DFT results

## KAg3S2 (Fd-3m)
r2SCAN+rVV10, harmonic results
r2SCAN frequency of the lowest optical mode at Γ (negative values denote imaginary frequencies): -22 cm⁻¹
highest zone-centre mode frequency from r²SCAN, neglecting LO–TO splitting: 313 cm⁻¹
min. cell-doubling phonon freq. (r2SCAN, imaginary as negative): -21 cm⁻¹
frequency of the most unstable phonon mode from r2SCAN (negative, or 0 if all modes are stable): -22 cm⁻¹
highest r2SCAN phonon frequency: 323 cm⁻¹

## Y2Pt3Ge5 (Ibam), element: Y
r2SCAN, harmonic results
r2SCAN frequency of the lowest optical mode at Γ (negative values denote imaginary frequencies): 23 cm⁻¹
highest zone-centre mode frequency from r²SCAN, neglecting LO–TO splitting: 271 cm⁻¹
min. cell-doubling phonon freq. (r2SCAN, imaginary as negative): 32 cm⁻¹
frequency of the most unstable phonon mode from r2SCAN (negative, or 0 if all modes are stable): 0 cm⁻¹
highest r2SCAN phonon frequency: 274 cm⁻¹
average phonon frequency (r2SCAN): 140 cm⁻¹

## Ac4N3 (R-3m)
r2SCAN+rVV10, harmonic results
r2SCAN frequency of the lowest optical mode at Γ (negative values denote imaginary frequencies): 35 cm⁻¹
highest zone-centre mode frequency from r²SCAN, neglecting LO–TO splitting: 335 cm⁻¹
min. cell-doubling phonon freq. (r2SCAN, imaginary as negative): 8 cm⁻¹
frequency of the most unstable phonon mode from r2SCAN (negative, or 0 if all modes are stable): 0 cm⁻¹
highest r2SCAN phonon frequency: 356 cm⁻¹
average phonon frequency (r2SCAN): 170 cm⁻¹

## BaIrGa3 (Imma)
r2SCAN, harmonic results
r2SCAN frequency of the lowest optical mode at Γ (negative values denote imaginary frequencies): -49 cm⁻¹
highest zone-centre mode frequency from r²SCAN, neglecting LO–TO splitting: 294 cm⁻¹
min. cell-doubling phonon freq. (r2SCAN, imaginary as negative): 6 cm⁻¹
frequency of the most unstable phonon mode from r2SCAN (negative, or 0 if all modes are stable): -49 cm⁻¹
highest r2SCAN phonon frequency: 300 cm⁻¹